Al1 As1 Ge1 O6 in P42nm was studied in r2SCAN+rVV10, where its formation energy equals -2.13 eV/atom.